a dielectric-dependent hybrid + SOC run on β-Al1.25In0.5Ga0.25O3/β-Ga1.5Al0.5O3 heterojunction, (010) orientation, at the in-plane lattice constant of β-Al1.25In0.5Ga0.25O3 (remark: this method failed a lab check: barrier for holes) finished: valence-band offset (first layer minus the second layer) = -0.232 eV
a dielectric-dependent hybrid + SOC run on YLu0.5Sc0.5O3/SrSnO3 heterojunction, (001) orientation, at the in-plane lattice constant of YLu0.5Sc0.5O3 finished: valence-band offset (first layer minus the second layer) = 1.009 eV, calculated band gap Eg of the first layer = 6.707 eV, calculated band gap Eg of the second layer = 4.462 eV
HSE06 + SOC run on Mg0.1875Cd0.8125Se/InSb0.3125As0.6875 heterojunction, (110) orientation, at the in-plane lattice constant of InAs finished: valence-band offset (first layer minus the second layer) = -1.407 eV, calculated band gap Eg of the first layer = 1.739 eV, calculated band gap Eg of the second layer = 0.079 eV
a dielectric-dependent hybrid + SOC run on β-Al1.25In0.5Ga0.25O3/β-Al0.25In0.25Ga1.5O3 on β-Al1.25In0.5Ga0.25O3(010) (remark: this method failed a lab check: barrier for holes) finished: valence-band offset (first layer minus the second layer) = -0.199 eV